Calculated properties

PET-OMat-S (machine-learned potential) run on Cs4AgI3 (Cmmm, No. 65), point defect Se_{I} (site 2 of 2), 1 out of 12 finished: ΔE_sub = 1.59 eV
r2SCAN meta-GGA run on ZnTe (F-43m), Rh substituting for Zn, 1 in 16 finished: ΔE_sub = 1.94 eV